r2SCAN run on PtAgIn6 [P-6m2] (remark: doubtful: it relaxed to a cell whose proportions differ from the given one's by over 8%) finished: volume = 24.3 Å^3/atom
MACE-MPA-0+D3(BJ) (machine-learned potential) run on GaAl2InP3As [Amm2] finished: volume = 22.1 Å^3/atom
MACE-MPA-0 (machine-learned potential) run on Zn6YSb [P4/mmm] finished: volume = 19.1 Å^3/atom
PET-MAD-S 1.6 (machine-learned potential) run on LiNa2H2At [I4/mmm] finished: volume = 18.9 Å^3/atom
r²SCAN+D3(BJ) run on Sb4SSeTe4 [Pm] finished: volume = 30.3 Å^3/atom
r²SCAN+rVV10 run on Al3CoY3Si2 [P-62m] finished: volume = 18.7 Å^3/atom
r²SCAN+SOC run on Nb2W3Ta [Cmm2] finished: volume = 16.9 Å^3/atom
HSE06 run on AlInSe2 [P-1] finished: volume = 28.8 Å^3/atom
PBEsol run on SnHfO3 [P21/m] finished: volume = 14.3 Å^3/atom
HSE06 run on BeHg4S4Se [R3m] finished: volume = 24.1 Å^3/atom
r2SCAN run on CsCl3 [R-3m] finished: volume = 49.6 Å^3/atom
PET-MAD-S 1.6+D3(BJ) (machine-learned potential) run on ThCaI2Br4 [C2] finished: volume = 38.8 Å^3/atom
PBEsol run on Cd3Mg2S4Se [R3m], -1.5% biaxial strain in the (10-10) plane finished: volume = 24.2 Å^3/atom
HSE06 run on spinel Ga2ZnO4, +1.5% uniaxial strain along [110] finished: volume = 10.4 Å^3/atom
PBEsol run on PbSn2ZnS4 [Cm], +1.5% biaxial strain in the (100) plane finished: volume = 24.3 Å^3/atom
r2SCAN run on Mg2SiS4 [Fd-3m] finished: volume = 18.8 Å^3/atom
MS2 run on Al3GaAs3Sb [P3m1], -1.2% biaxial strain in the (0001) plane finished: volume = 24.0 Å^3/atom
PET-OMAD-S (machine-learned potential) run on PtMoTi2 [Fm-3m] finished: volume = 15.0 Å^3/atom
MACE-MPA-0 (machine-learned potential) run on Nb4CoIr3 [I4/mmm] finished: volume = 15.7 Å^3/atom
GFN1-xTB (tight binding) run on WNbS4 [P2/m] finished: volume = 16.3 Å^3/atom
vdW-DF-cx run on Cu2MgGeTe4 [I-42m] finished: volume = 29.2 Å^3/atom
r²SCAN+D3(BJ) run on HgMg3Te4 [P-43m], +1.5% uniaxial strain along [001] finished: volume = 33.6 Å^3/atom
rVV10 run on TaHf3S6Te2 [C2/m] finished: volume = 24.4 Å^3/atom
r2SCAN run on InY2P [R-3m] finished: volume = 26.3 Å^3/atom
BLYP run on W6NbTa [Cmmm] finished: volume = 17.1 Å^3/atom
BEEF-vdW run on NiIr5 [P4/mmm], -1% biaxial strain in the (110) plane finished: volume = 13.9 Å^3/atom
SCAN+rVV10 run on InPt4Ba [F-43m] finished: volume = 19.0 Å^3/atom
HSE06 run on Co2Sc3Mg [P4/mmm] finished: volume = 19.0 Å^3/atom
PBEsol run on B2 AlRh [Pm-3m] finished: volume = 13.1 Å^3/atom
PET-OMAD-S (machine-learned potential) run on ZnBeS2 [Pmn2_1] finished: volume = 16.5 Å^3/atom
mBEEF run on Zr6AlN [R-3] finished: volume = 19.7 Å^3/atom
HSE06 run on Co2RhNi3Mg6 [Immm], +2% biaxial strain in the (001) plane finished: volume = 14.1 Å^3/atom